Simulation summary

Cl<sub>2</sub>CsITi [P4/mmm, No. 123]
functional: PBEsol
magnetic moment: 0.40 μB/atom

BaHfMgO<sub>6</sub>Zr [I-4, No. 82]
functional: LDA
calculated band gap: 3.78 eV

CdO<sub>6</sub>Sn<sub>2</sub>Zn [R3, No. 146], +1% biaxial strain in the (0001) plane
functional: PBE
calculated band gap: 1.21 eV

indium oxyfluoride [Fddd, No. 70], +0.75% biaxial strain in the (010) plane
functional: GLLB-SC
calculated band gap: 3.15 eV

AsBa<sub>4</sub>BiO<sub>12</sub>Sb<sub>2</sub> [I4/mmm, No. 139], -1% uniaxial strain along [001]
functional: PET-MAD-S 1.6 (machine-learned potential)
energy relative to the unstrained cell: 0.723 meV/atom
uniaxial stress, positive in tension: -1.628 GPa

LaSbTe [P4/nmm, No. 129], -0.8% biaxial strain in the (110) plane
functional: PET-OMat-S (machine-learned potential)
energy relative to the unstrained cell: 1.546 meV/atom
mean in-plane stress, positive in tension: -1.006 GPa

CrN<sub>2</sub>Zr [P4/mmm, No. 123]
functional: PW91
remark: doubtful: it includes the strain energy of another functional's geometry
formation energy: -1.07 eV/atom

FeNaO<sub>6</sub>Y<sub>2</sub> [R-3, No. 148]
functional: PBEsol
volume: 11.7 Å³/atom